DFT results

| crystal | space group | functional | bulk elastic modulus [GPa] |
|---|---|---|---|
| tetragonal Be2CuGaSe4 (beryllium copper gallium selenide) | No. 121 | PET-OMAD-S (machine-learned potential) | 72 |